Simulation summary

At the GGA-PBE level, AlIn4PAs4(11-20) surface (R3m, no. 160) (film 8.6 angstroms in thickness) shows a γ_surf of 0.48 J m-2. According to rev-vdW-DF2, ordered W0.6Mo0.4(001) surface (C2/m, no. 12) (film 5.0 angstroms in thickness) (remark: doubtful: it includes the strain energy of another functional's geometry) has a γ_surf of 3.70 J m-2. According to GGA-PBEsol, MgC2(001) surface (I4/mmm, no. 139) (film 14.1 angstroms in thickness) (remark: doubtful: it includes the strain energy of another functional's geometry) has a γ_surf of 1.21 J m-2. According to GGA-PBEsol, rock-salt SnSe(110) surface (Fm-3m, no. 225) (film 18.9 angstroms in thickness) has a γ_surf of 0.43 J m-2. According to MEAM (force field), Ni2Pt(001) surface (Immm, no. 71) (film 7.7 angstroms in thickness) has a γ_surf of 1.70 J m-2. According to r²SCAN, SbPO4(010) surface (P2_1/m, no. 11) (film 14.6 angstroms in thickness) (remark: doubtful: it includes the strain energy of another functional's geometry) has a γ_surf of 0.15 J m-2. According to PET-OMat-S (machine-learned potential), Zn4BeSe5(100) surface (I-4m2, no. 119) (film 4.0 angstroms in thickness) has a γ_surf of 0.24 J m-2. At the SevenNet-0 (machine-learned potential) level, the (010) surface of LaYO3 (P21/m) (7.5 Å film) shows a γ_surf of 0.98 J m-2. According to MACE-MPA-0 (machine-learned potential), the (100) surface of theta-Al2O3 (C2/m) (17.4 Å film) has a γ_surf of 0.63 J m-2. In the lab, Al2O3 (phase not stated) shows a mean surface energy of 0.905 J/m² (face). According to PBE+D3(BJ), LaKC2O6(100) surface (Pmn2_1, no. 31) (film 7.7 angstroms in thickness) (remark: doubtful: it includes the strain energy of another functional's geometry) has a γ_surf of 0.91 J m-2. According to AM05, ordered Ga0.2Al0.8Sb(010) surface (Imm2, no. 44) (film 10.9 angstroms in thickness) (remark: doubtful: it includes the strain energy of another functional's geometry) has a γ_surf of 0.61 J m-2. According to r²SCAN, α-PdBi2(010) surface (film 6.5 angstroms in thickness) (remark: doubtful: it includes the strain energy of another functional's geometry) has a γ_surf of 0.59 J m-2. According to GGA-PBEsol, PdPtGeSi(010) surface (P2_1/m, no. 11) (film 3.6 angstroms in thickness) has a γ_surf of 1.24 J m-2. At the LDA level, TiC(10-10) surface (P6_3/mmc, no. 194) (film 12.4 angstroms in thickness) (remark: doubtful: it includes the strain energy of another functional's geometry) shows a γ_surf of 2.14 J m-2. Measurements on TiC (Fm-3m) find a mean surface energy of 1.19 J/m² (polycrystal). At the r²SCAN level, ZnAgMg2(110) surface (Fm-3m, no. 225) (film 14.1 angstroms in thickness) shows a γ_surf of 0.86 J m-2. According to GGA-PBE, the (0001) surface of hcp Zn (P63/mmc) (7.2 Å film) (remark: doubtful: it includes the strain energy of another functional's geometry) has a γ_surf of 0.31 J m-2. As measured, the (0001) surface of Zn (P63/mmc) has a surface energy of 0.575 J/m² (hcp, single crystal, (0001) face, cleavage). According to GGA-PBEsol, ordered PdGe0.5Si0.5(010) surface (P2_1/m, no. 11) (film 3.5 angstroms in thickness) has a γ_surf of 1.29 J m-2. According to GGA-PBEsol, InGa2Sb3(11-20) surface (P3m1, no. 156) (film 6.6 angstroms in thickness) has a γ_surf of 0.51 J m-2. According to GGA-PBE, CdCs2F4(001) surface (I4/mmm, no. 139) (film 7.4 angstroms in thickness) has a γ_surf of 0.11 J m-2. According to LDA, the (10-10) surface of Ti2VCN2 (P-3m1) (10.4 Å film) (remark: doubtful: it includes the strain energy of another functional's geometry) has a γ_surf of 3.11 J m-2. According to RPBE, VNb2N3(100) surface (Pmn2_1, no. 31) (film 7.3 angstroms in thickness) (remark: doubtful: it includes the strain energy of another functional's geometry) has a γ_surf of 2.58 J m-2. According to BLYP, ordered Sc0.75Al0.25N(010) surface (C2/m, no. 12) (film 7.7 angstroms in thickness) (remark: doubtful: it includes the strain energy of another functional's geometry) has a γ_surf of 2.48 J m-2. According to PET-OMat-S (machine-learned potential), TaTiSi4(110) surface (F222, no. 22) (film 6.2 angstroms in thickness) has a γ_surf of 2.32 J m-2. According to r²SCAN, CuAu(11-20) surface (P-6m2, no. 187) (film 4.3 angstroms in thickness) has a γ_surf of 1.18 J m-2.